First-principles data

Calculations on a lattice vacancy (V(Rh)) in Rh (at the energy minimum of the migration path) with DFT-r2SCAN (remark: the same calculation in PBEsol missed its lab check) yield a diagonal component of the isotropic elastic dipole tensor, P11 = P22 = P33 (positive for lattice expansion) of -8.7 eV. Calculations on gaseous AuH⁺ (doublet, cation of: gold monohydride) with ωB97X-D3(BJ) yield a d(Au–H) of 1.538 Å. With RPBE//rev-vdW-DF2, we obtain for the dissociation of adsorbed cyclo[CH2CH2CHCHCH] into adsorbed cyclopentadiene and H on the Al-terminated (100) surface of RuAl a barrier height from the adsorbed reactant to the transition state of 1.30 eV. With r²SCAN-D4//ωB97X-D3(BJ), we obtain for the gas-phase dissociative ionization e⁻ + BF3(py) → BF3 + pyridine⁺ + 2 e⁻ (py: pyridine) (remark: not checked against measurements) a thermodynamic threshold energy at 0 K of 9.86 eV. Calculations on Cu migration by the vacancy mechanism in NiAl (Pm-3m) (on Al's site, paired with a vacancy of Al) with DFT-r2SCAN yield a QTAIM charge of Cu in the ground-state configuration of -0.21 e, a local magnetic moment on Cu in the most stable configuration of 0.0 μ_B, a relaxation volume in the lowest-energy state of -8.7 Å^3, a shortest Cu–Ni interatomic distance in the most stable configuration of 2.51 Å and a shortest Cu–Al interatomic distance in the most stable configuration of 2.69 Å. Calculations on an isolated 2.32 nm thick (100) slab of Cu (Fm-3m, no. 225) (13 atomic layers thick, [011] transport direction, T = 300 K) with DFT-r2SCAN (remark: not checked against measurements) yield a conductance per unit width in the ballistic limit (Fermi energy shifted by -0.2 eV) of 33.6 G₀/nm, a conductance per unit width in the ballistic limit (Fermi energy shifted by -0.1 eV) of 33.9 G₀/nm, a conductance per unit width in the ballistic limit (Fermi energy shifted by +0.1 eV) of 34.4 G₀/nm and a conductance per unit width in the ballistic limit (Fermi energy shifted by +0.2 eV) of 34.9 G₀/nm. With ωB97M-V/SMD//B3LYP-D4 with no outer waters, we obtain for [Ru(OH)5(H2O)]− in water (triplet state, octahedral geometry) a lowest Ru–OH Wiberg bond index of 0.55, a highest WBI among the Ru–OH bonds of 0.67 and a ruthenium–water Wiberg bond order (WBO) of 0.22. With PW6B95-D3(BJ)//ωB97X-D3(BJ), we obtain for the gas-phase protolysis InCl3 + N2H4 → In(NH2NH)Cl2 + HCl a molar reaction enthalpy ΔrH at T = 298 K of 94.7 kJ mol⁻¹. Calculations on the aqueous-phase NH3 attack that cleaves the Al–O bond of the Al-silicate model cluster Al(OH)2(H2O)-OSi(OH)3 (3 extra explicit H2O, [etchant] = 1 M, incoming ligand coordinates to the metal first) with ωB97M-V/SMD//B3LYP-D4 (remark: this method missed its lab check; the metal has fewer neighbors than in many solids, so may react far more easily than its film; the metal may hold too few waters; ωB97M-V's barriers on metals are below measured ones; forms with a further bridge, which can be much lower, were left out) yield an overall free-energy barrier ΔG‡ (25 °C, largest climb from the reactants or any earlier minimum) of 57.1 kJ mol⁻¹ and a log10 of the reaction rate per bond in 1/s from the Eyring equation at 25 °C with 1 M etchant of 2.8. Calculations on the gas-phase dissociative ionization e⁻ + WO2Me2 → WO2Me⁺ + CH3 + 2 e⁻ with B2GP-PLYP-D3(BJ)//ωB97X-D3(BJ) (remark: not checked against measurements) yield a thermodynamic threshold energy at 0 K of 11.95 eV. Calculations on an O atom (bonded to 3 In and 1 Zn; 3.19 Å from the defect) at interstitial H (charge +1; as a hydroxyl; nearest metals In at 2.8 Å, In at 2.8 Å, Ga at 2.8 Å, In at 2.9 Å and Ga at 2.9 Å) in InGaZnO4 in a low-density amorphous state at 4.75 g/cm³ with DFT-r2SCAN (remark: such values missed their lab check; a learned potential made the glass) yield a C_Q(¹⁷O) of 2.48 MHz and an electric-field-gradient (EFG) asymmetry η of 0.59. Calculations on yttrium-doped Hf0.5Zr0.5O2 in the polar Pca2_1 phase, Y on 6.25% of cation sites with compensating V_O on 1.56% of O sites ((001) film, εxx = εyy = +1%, single SQS cell (Hf15Zr15Y2O63)) with DFT-r2SCAN (remark: not checked against measurements) yield an average clamped static dielectric constant of 24.7, a static relative permittivity εr along the film normal at constant strain of 26.2, an average ion-clamped dielectric constant ε∞ of 4.79, a static k value along the long a-axis at fixed strain of 21.0, a strain-clamped static dielectric constant εbb of 26.9 and a κ along the polar axis c (static, fixed strain) of 26.2. With DFT-r2SCAN, we obtain for interstitial H in amorphous In-Ga-Zn oxide (In:Ga:Zn = 1:3:2) (charge -1, as a hydroxyl whose O is bonded to Zn at 1.94 Å, In at 2.13 Å, with the next O 1.84 Å from H) (remark: a learned potential made the glass; this method's wavenumbers just missed their lab check) an O-H stretching vibration wavenumber without anharmonic correction of 3457 cm⁻¹, an interatomic distance of the O–H bond of 0.977 Å and a QB(H) of 0.59 e. Calculations on the bond scission of adsorbed Ru(CH2CHCH2)2 that gives Ru(CH2CHCH2)(CH2CCH2)* and H* on ruthenium (0001) with harmonic transition-state theory on RPBE//rev-vdW-DF2 (remark: the barrier may be far too high, as the path may not begin at the reactant's lowest pose) yield a log10 of the rate constant of the forward reaction in s⁻¹ at 200 °C of 9.4, a log10 of the rate constant of the forward reaction in s⁻¹ at 300 °C of 10.1, a log10 of the rate constant of the forward reaction in s⁻¹ at 400 °C of 10.6 and a common logarithm of the rate constant of the back reaction in s⁻¹ per site, at 300 °C and unit coverages of 6.4. With PBE0-D3(BJ)//ωB97X-D3(BJ), we obtain for the gas-phase reaction Ru(dmbd)(CO)2 + Si(NH2)(OSiH3)3 → RuH(NHSi(OSiH3)3)(dmbd)(CO)2 (second reactant: a molecular model of an amino group on oxide; surface modeled: silicon oxynitride; dmbd: 2,3-dimethylbutadiene) (remark: not checked against measurements) an enthalpy of the singlet transition state relative to the separated reactants at 298 K of 57.0 kJ mol⁻¹. Calculations on interstitial Zr in monoclinic ZrO2 (P21/c) (charge +1, spin 1/2, about C1 symmetry, nucleus: Zr with 7 O at 2.13 to 2.44 Å and 2 Zr at 2.57 to 2.76 Å, part of the defect and with the most spin) with PBEsol on HSE06 geometries (remark: hardly checked against measurements for such a metal; the orbital term is left out, and may be large; the isotropic part lacks core polarization) yield a ⁹¹Zr anisotropic hyperfine coupling constant b (A∥ = a + 2b) of -16.8 MHz. Calculations on intermetallic Hf2Al (I4/mcm, no. 140) (r²SCAN geometry) with LAK + Boltzmann transport with a constant mean free path (remark: the same calculation in r2SCAN missed its lab check; so anisotropic that a polycrystal's value can lie far from the mean) yield an apparent carrier concentration from the magnitude of the mean Hall coefficient at 295 K of 3.20 ×10²² cm⁻³ and a Hall mobility at 295 K divided by the mean free path in nm of 1.42 cm² V⁻¹ s⁻¹. With DFT (LDA), we obtain for Sn-doped polar orthorhombic ZrO2 (Pca2₁) with Sn on 6.25% of cation sites (fully relaxed, single Zr30Sn2O64 SQS) (remark: not checked against measurements) an average ion-clamped dielectric constant ε∞ of 5.48. With ωB97M-V/SMD//B3LYP-D4, we obtain for the sixth transition state in the aqueous cleavage of the Si-N bond of Si(NH2)2(OH)-N(SiH3)2 (a cluster model of silicon nitride) by HF with H3O⁺ (3 further explicit waters, etchant at 1 mol/L, its parts already together, associative path; at this point: Si-N breaks) a WBI of the Si–N bond to the leaving group of 0.14, an IAO atomic charge at the Si centre of 1.86 e and a net atomic charge of the leaving N from IAO population analysis of -1.15 e. Calculations on Nb (Im-3m, no. 229) (stretched along [110], otherwise unconstrained) with DFT-r2SCAN (remark: the structure may change to another form before the highest stress; past the first instability in r2SCAN) yield a transverse strain along [001] at 15% tensile strain of -2.5 %, a transverse strain along [001] at 17.5% tensile strain of -3.0 %, a transverse strain along [001] at 20% tensile strain of -3.7 %, a transverse strain along [001] at 22.5% tensile strain of -4.3 %, a transverse strain along [001] at 25% tensile strain of -5.0 % and a transverse strain along [001] at 27.5% tensile strain of -5.5 %. Calculations on a P-for-Al substitution (P(Al)) in alpha-Al2O3 (R-3c, no. 167) (total magnetic moment 1 μB for q = -1 and 0 μB for q = -2) with DFT-r2SCAN (remark: such values missed their lab check) yield an emission FWHM at 0 K for hole capture in charge state -2 of 0.62 eV. Calculations on TaN (P-6m2) (WC-type structure, under a constant hydrostatic tension of 2 GPa, in tension along [0001], other stresses relaxed, stress and strain counted from the hydrostatic state) with DFT-r2SCAN yield a true stress at 15% elongation of 86.0 GPa. Calculations on an O atom (bonded to 4 In; 3.51 Å from the defect) at interstitial H (charge -1; as a hydroxyl; nearest metals In at 2.7 Å, In at 2.9 Å, In at 2.9 Å, In at 3.0 Å and In at 3.2 Å) in In2O3 in the amorphous phase with DFT-r2SCAN (remark: such values missed their lab check; a learned potential made the glass; the structure isn't a minimum in HSE06; it may ionize in a larger cell; metals trap two of the electrons, and in HSE06 such forms are almost never as stable as charge +1; includes a lasting rearrangement of the glass) yield a C_Q(¹⁷O) of 1.27 MHz and an electric-field-gradient (EFG) asymmetry η of 0.88. Calculations on a surface N atom (bonded to 2 H and Si; accepting an H bond from N, donating an H bond to N; 1.0 Å below the surface's top heavy atom; one of 5 alike) of amorphous Si3N4 bearing 4.3 NH2 groups and 4.3 NH groups per square nanometer with PBEsol ΔSCF on r²SCAN+rVV10 geometries (remark: its lab check passed, but had no case like this; one small patch, and a learned potential made the glass; the surface is metastable, as it has a lower form) yield an EB(N 1s) (E_vac = 0, calibrated to one experimental line) of 402.52 eV and a N 1s chemical shift referenced to the substrate's own N 1s line of 1.36 eV. With ωB97M-V//ωB97X-D3(BJ), we obtain for gaseous SiF2(NEt2) (name: (diethylamido)difluorosilicon) a r_rms (ionized orbital, vertical ionization) of 1.8 Å. Calculations on the gas-phase dissociative electron attachment e⁻ + PCl2(NEt2) → PCl2 + NEt2⁻ with PBE0-D3(BJ)//ωB97X-D3(BJ) (remark: not checked against measurements) yield a thermodynamic threshold energy at 0 K of 2.36 eV. With r²SCAN+rVV10, we obtain for the 8-formula-unit CaTiO3 perovskite supercell with 5 Hf substituted for Ti (single SQS, zero stress, space group P1) (remark: not checked against measurements) an average Ca bond length of 2.448 Å, a shortest bond distance involving calcium of 2.298 Å, a Ca effective coordination number of 6.8, a maximum atomic displacement of Ca relative to its ideal position of 0.35 Å, an average Ti bond length of 1.956 Å and a shortest bond distance involving titanium of 1.864 Å. Calculations on Ce-doped polar orthorhombic Hf0.5Zr0.5O2 (Pca2₁) with Ce on 3.12% of cation sites (fully relaxed, one Zr16Hf15CeO64 special quasirandom structure (SQS), single-domain, x_1 along the long axis and x_3 along P, with P referenced to fluorite) with DFT-PBEsol (remark: not checked against measurements) yield a d33 of -2.5 pm/V, a d31 of -2.3 pm/V, a d32 of -2.4 pm/V, a d15 of -2.6 pm/V, a d24 of 8.6 pm/V and a thin-film piezoelectric coefficient d33,f along c, substrate-clamped of -4.05 pm/V. With transition-state theory on HSE06-D3(BJ)//r²SCAN+rVV10, we obtain for the reaction SiHCl3(g) → SiCl3* + H* (dissociative adsorption; SiCl3 goes to the Ge atom and H to the Si atom) at neighbouring atoms of two dimers in one row (bare Si and bare Ge) on clean silicon (001) surface with a 2×1 reconstruction (periodic surface cell, 2.36 nm²) (remark: r2SCAN+rVV10 missed its lab check on barriers; the path was followed in a higher electronic state) a decadic logarithm of the rate per available site in 1/s, from the gas phase over the barrier, at 1 Torr and 400 °C of 1.9, a decadic logarithm of the rate per available site in 1/s, from the gas phase over the barrier, at 1 Torr and 600 °C of 1.8, a decadic logarithm of the rate per available site in 1/s, from the gas phase over the barrier, at 1 Torr and 800 °C of 1.8, a decadic logarithm of the rate per available site in 1/s, from the gas phase over the barrier, at 1 Torr and 1000 °C of 1.8, a log10 k (s⁻¹) for barrier crossing from the adsorbed state, 400 °C of 8.7 and a log10 k (s⁻¹) for barrier crossing from the adsorbed state, 600 °C of 9.4. Calculations on single Pt atom on freestanding 1T-HfS2 monolayer with one S vacancy in the top S layer with HSE06+rVV10 on r²SCAN+rVV10 geometries (remark: not checked against measurements) yield a top-to-bottom penetration barrier (Eb) from the as-landed adsorbed state of 2.97 eV and an out-of-plane diffusion barrier across the sheet from the bottom side, from the landing site of 0.74 eV. With DD-PBE0, we obtain for Cl on O's site in amorphous In-Ga oxide (In:Ga = 3:1) (mean over sites) (remark: a learned potential made the glass; not checked against measurements; some sites trap no further electrons; some of its traps are shallow in r2SCAN, and may ionise in a larger cell) a (1+/1-) charge transition level below the CBM of -0.51 eV. With CCSD(T)//PBE0-D3(BJ), we obtain for the gas-phase reaction Sn(vinyl)Cl3 → SnCl3 + vinyl (remark: not checked against measurements) a BDE at 298 K of 314.3 kJ mol⁻¹.